Simulation summary

In2SeS [No. 31] was studied in PET-OMat-S+D3(BJ) (machine-learned potential) (remark: doubtful: it relaxed to a cell whose proportions differ from the given one's by over 8%), where its min. optical phonon freq. at Γ (imag. as negative) equals 30.21 cm-1.